Computed values

brannerite-type UTi2O6
functional: PBEsol
shortest distance between two atoms: 1.880 Å

Ga5Al7 (space group C2/m), neutral Al vacancy (next to 6 Al and 6 Ga), 36-atom cell
functional: r²SCAN
mean outward shift of the defect site's first shell of neighbours: -0.044 Å
largest shift of a host atom: 0.099 Å

ordered SnSe1.5Te0.5 (space group Pm)
functional: r2SCAN+D3(BJ)
energy of formation: -0.35 eV per atom

LaSeS (space group Cm)
functional: MACE-MPA-0+D3(BJ) (machine-learned potential)
transverse speed of sound in a polycrystal: 2.054 km/s
elastic Debye temperature: 228.8 K

Ba2MgPd4In3 (space group C222), La substituting for Ba, 1 in 6
functional: r2SCAN+SOC
density of states within about 0.4 eV of the Fermi level: 0.539 states/eV per atom

NaAgGa2S4 (space group I-4), neutral V_Ga defect (site 1 of 2), 32-atom supercell, elemental reference states
functional: PBEsol
defect formation energy: 5.20 eV

Hf3PtS8 (space group C2/m), As substituting for S (site 3 of 4), 1 in 24
functional: r2SCAN+D3(BJ)
net spin moment of the cell: 1 μB
largest spin moment on one atom: 0.381 μB

In4S3Se3 (space group Cm), neutral In vacancy (site 4 of 4), 30-atom cell
functional: PBEsol
net spin moment of the cell: 1 μB
largest spin moment on one atom: 0.338 μB

HfSSe (space group C2/m), 2D slab, 1-layer
functional: r2SCAN+D3(BJ)
cleavage energy: 0.33 J/m²

Cu3Ni3Sb2 (space group Fmmm)
functional: r²SCAN
density of states within about 0.4 eV of the Fermi level: 0.569 states/eV per atom

PtNi2 (space group C2/m)
functional: r²SCAN
net moment: 0.68 μB per atom

Mg2ZrO4 (space group I41/amd), Au substituting for Mg, 1 in 8
functional: PBEsol
remark: doubtful
net spin moment of the cell: 0.500 μB
largest spin moment on one atom: 0.243 μB

Mg5Zn4 (space group I4/mmm), (100) slab, thickness t = 13.1 Å
functional: r2SCAN+D3(BJ)-ATM
density of states within about 0.2 eV of the Fermi level: 0.381 states/eV per atom

NiAu4Zn3 (space group P4/mmm), neutral V_Au defect (next to 6 Au, 4 Ni and 4 Zn), 32-atom supercell, elemental reference states
functional: PET-OMAD-S (machine-learned potential)
defect formation energy: 1.05 eV

In4Al3N7 (space group I-4m2), Pb substituting for In (site 1 of 2), 12.5% Pb
functional: LDA
calculated widest gap near the Fermi level: 0.509 eV
calculated gap between filled and empty levels: 0.000 eV

PtSiS3 (space group C2/m)
functional: r²SCAN
remark: doubtful: it includes the strain energy of another functional's geometry
energy of formation: -0.65 eV per atom

TiTe4, film, in (110) orientation,, approximately 14 Å thick
functional: HSE06
density of states within about 0.2 eV of the Fermi level: 0.201 states/eV per atom

YCoIn5 (space group P4/mmm), neutral In_Y defect, supercell size: 28 atoms
functional: v2-sregTM
density of states within about 0.4 eV of the Fermi level: 0.478 states/eV per atom

TiSn4S9Se (space group P1), neutral V_S defect (site 6 of 9), 30-atom supercell, elemental reference states
functional: HSE06+D3(BJ)
remark: doubtful: it includes the strain energy of another functional's geometry
defect formation energy: 2.11 eV

Y7LuAsP3Te4 (space group Cm), close pair
functional: HSE12
remark: doubtful: it includes the strain energy of another functional's geometry
interaction energy of the pair (negative for attraction): 0.007 eV

Ba4Mg5La (space group P4/mmm), (110) surface, 5.9 Å film
functional: r²SCAN
remark: doubtful
density of states within about 0.2 eV of the Fermi level: 1.183 states/eV per atom

H4CdCN2OCl2 (space group P-1), Se_Cl defect (2-fold site), 1/8 substitution
functional: HSE06+D3(BJ)
substitution energy: 2.91 eV

BaCu4P2 (space group C2/m), (110) surface, 3.8 Å film
functional: HSE06
density of states within about 0.2 eV of the Fermi level: 0.132 states/eV per atom

Au5Ag4Ge (space group P4/mmm), (101) slab, thickness t = 11.4 Å
functional: r2SCAN+SOC
remark: doubtful: it includes the strain energy of another functional's geometry
surface energy: 0.96 J/m²

Ba2ScBiO6 (space group R-3), neutral Ba vacancy, 30-atom cell
functional: optPBE-vdW
remark: doubtful: the moment doesn't fit the electron count, so bands are partly filled on this k-mesh
calculated widest gap near the Fermi level: 1.897 eV
calculated gap between filled and empty levels: 0.000 eV

LaInAl (space group Pnma)
functional: SevenNet-0 (machine-learned potential)
energy of formation: -0.51 eV per atom

ScMnPt2 (space group I4/mmm), (100) surface, 4.1 Å film
functional: r2SCAN+rVV10
remark: doubtful: it includes the strain energy of another functional's geometry
surface energy: 1.85 J/m²

ScNi4Au (space group F-43m)
functional: PBEsol
density of states within about 0.4 eV of the Fermi level: 1.112 states/eV per atom
shear modulus (Hill average): 90.69 GPa
Young's modulus (Hill average): 234.3 GPa
elastic constant C11: 295.0 GPa
elastic constant C12: 133.8 GPa
elastic constant C44: 98.12 GPa

Mg3InLa2PtLi (space group Cm)
functional: MACE-MPA-0 (machine-learned potential)
remark: doubtful: the cell and its end members may not have kept one structure
energy of mixing from Mg4La2PtLi and In4La2PtLi in the Amm2 structure: -11.43 meV/atom

TiIrSi (space group P31m), neutral V_Ti defect, supercell size: 27 atoms
functional: rev-vdW-DF2
remark: doubtful: the average over energy may be far from the value at the Fermi level itself, and can even change the other way
density of states within about 0.4 eV of the Fermi level: 0.589 states/eV per atom

Cr2Ni9Sn (space group P4/mmm), neutral V_Sn defect, supercell size: 48 atoms
functional: r²SCAN
mean outward shift of the defect site's first shell of neighbours: -0.106 Å
largest shift of a host atom: 0.148 Å

HfTaGe (space group P4/nmm), (100) surface, 9.5 Å film
functional: PBEsol
density of states within about 0.2 eV of the Fermi level: 0.787 states/eV per atom